formula & symmetry & system & functional & remark & result & expt. \\
\hline
nickel sulfarsenide & No. 198 & - & LDA & - & average DOS within approximately ±0.4 eV of the Fermi level 0.481 states/eV per atom & - \\
NiSbS & P213 & - & PBEsol & - & incompressibility 115 GPa & - \\
TiTaCu2 & P4/mmm & - & LDA & - & mean atomic volume 14 Å³ per atom & - \\
AgNCO & No. 160 & - & LDA & - & calculated band-gap energy 1.7 eV & - \\
HfNbSi & No. 156 & in the HfMoSi lattice & LDA & - & average DOS within approximately ±0.2 eV of the Fermi level 0.563 states/eV per atom; ⟨vF⟩ 4.912 10⁵ m/s & - \\
rock-salt potassium bromide & No. 225 & - & PBE & - & ε∞ (isotropic average) 2.499; polarization-averaged long-wavelength refractive index 1.581; Δn (ne − no) 0.000 & electronic permittivity = 2.3 (NaCl type, infrared reflectivity oscillator fit), refractive index = 1.537 (at 2700 nm) \\
AlBP2 & P-4m2 & -0.75% biaxial strain in the (110) plane & PET-OMat-S (machine-learned potential) & - & mean atomic volume 16 Å³ per atom & - \\
NbMo3 & No. 225 & - & RPBE & doubtful: it includes the strain energy of another functional's geometry & ΔE_mix vs. Im-3m Mo and Im-3m Nb -82.38 meV/atom & - \\